At the r²SCAN level, PbSrGe2O6 (P4/mmm) shows a volume of 11.2 A^3/atom.
At the GGA-PBEsol level, HfSnO4 (Pmc21) shows a volume of 18.7 A^3/atom.
At the GGA-PBE level, orthorhombic ZnSnN2 (Pna21) shows a volume of 13.9 A^3/atom.
According to MACE-MPA-0 (machine-learned potential), Pb2TiSnO6 (lead titanium tin oxide) (P4mm) (under biaxial strain of +1.2% in the (110) plane) has a volume of 13.8 A^3/atom.
At the GGA-PBEsol level, Al3InSb4 (aluminum indium antimonide) (Pm-3m) shows a volume of 24.2 A^3/atom.
According to GGA-PBEsol, Ge7C (Amm2) has a volume of 19.9 A^3/atom.
At the GFN1-xTB (tight binding) level, Ge3Si (P-6m2) shows a volume of 23.7 A^3/atom.
At the GGA-PBE level, InGaAs2 (indium gallium arsenide) (P3m1) shows a volume of 26.7 A^3/atom.